## amorphous SiO2 with 4.1 F per nm², etch step (*O)SiF3 + HF(g) + H2O(g) → *OH + H2O(g) + SiF4(g) (HF breaking the last Si-O back bond, with H2O as the proton's relay; once the site has reacted with 1 HF), at the Si that starts bonded to F at 1.56, F at 1.57, F at 1.57 and O at 1.61 Å, whose 1.61 Å bond breaks, 1.45 nm² cell
rev-vdW-DF2//r²SCAN+rVV10 results
remark: r2SCAN+rVV10 missed its lab check on barriers; one patch of a glass that a learned potential made; one site of one small amorphous model; the saddle may be that of another motion; the surface is metastable, as it has a lower form
reaction barrier measured from the adsorbed initial state: 0.48 eV
transition-state energy minus the sum of the isolated reactant energies: -0.42 eV
reverse barrier from the adsorbed products: 0.70 eV
overall energy barrier (largest increase from any state to a subsequent one, including desorption): 0.88 eV

## β-Si$_3$N$_4$(0001) with NH$_2$ and NH coverages of 6.0 and 6.0 nm⁻², etch step (*N)2(*NH)TiF + HF(g) + H2O(g) → (*N)2TiF2···*NH2 + H2O(g) (HF adding across the Ti-N back bond (to *NH), with H2O as the proton's relay; Ti in place of the reacting Si atom), lateral cell size: 1.50 nm²
HSE06-D3(BJ)//r²SCAN+rVV10 with a ωB97M-V cluster correction results
remark: r2SCAN+rVV10 missed its lab check on barriers; a lower path may exist
reaction barrier measured from the adsorbed initial state: 1.13 eV

## H-terminated Si(110) (one H per surface Si atom), etch step (*Si)(*SiH)Si(OH)2 + H2O(g) → (*Si)Si(OH)3 + *SiH2 (H2O breaking the Si-Si chain bond; once the site has reacted with 1 H2O), lateral cell size: 1.25 nm²
HSE06-D3(BJ)//r²SCAN+rVV10 with a ωB97M-V cluster correction results
remark: r2SCAN+rVV10 missed its lab check on barriers
reaction barrier measured from the adsorbed initial state: 1.80 eV
transition-state energy minus the sum of the isolated reactant energies: 1.37 eV
reverse activation energy: 1.84 eV

## Ge(100)-(2×1), with one H on each dimer atom, reaction Ge-H* + Ti(OiPr)4 → Ge-Ti(OiPr)3* + iPrOH (ligand exchange on a hydrogen-ended surface), 1.28 nm² cell
HSE06-D3(BJ)//r²SCAN+rVV10 results
remark: not checked against measurements; crowded by its periodic images; the saddle may be that of another motion
activation energy with respect to the adsorbed reactant: 0.78 eV
ΔE‡ measured from the infinitely separated reactants: -0.22 eV
reverse barrier from the adsorbed products: 0.40 eV

## Ge-terminated Si(001)-2×1, otherwise clean, reaction CH2* → CH* + H* (decomposition of an adsorbed fragment; the group's H moves to a surface Ge atom that is three or more bonds from its site) bridging neighbouring atoms of two dimers in one row (Ge and Ge), computational cell spanning 2.36 nm^2
RPBE//r²SCAN+rVV10 results
remark: r2SCAN+rVV10 missed its lab check on barriers; a state with two lone dangling bonds may have a lower, spin-polarized form; the surface rearranged as it relaxed
energy barrier: 2.41 eV
reverse activation energy: 0.72 eV

## hydroxylated α-Al$_2$O$_3$(0001), with 15.3 bridging OH per nm², reaction O-H* + B(OEt)3 → O-B(OEt)2* + EtOH (first ligand exchange), computational cell spanning 1.37 nm^2
HSE06-D3(BJ)//r²SCAN+rVV10 results
remark: r2SCAN+rVV10 missed its lab check on barriers
ΔE‡ relative to the adsorbed reactants: 0.59 eV
energy of the activated complex with the isolated reactants taken as zero: -0.46 eV
reverse barrier from the adsorbed products: 0.64 eV
overall energy barrier including desorption (largest rise from any state to a subsequent one): 0.81 eV

## BSG (Si$_{30}$B$_8$O$_{72}$, B:Si = 4:15), reaction Si-O + HCl → Si-Cl + H-O of one molecule with one Si-O bond, at the bond giving the lowest saddle point located
PBE0-D3(BJ) on r²SCAN+rVV10 geometries results
remark: barely checked against measurements; the glass is a bond-switching model; probably about 0.2 eV too low, to judge by coupled cluster on molecules
activation energy relative to the molecule's lowest-energy state next to the bond: 1.07 eV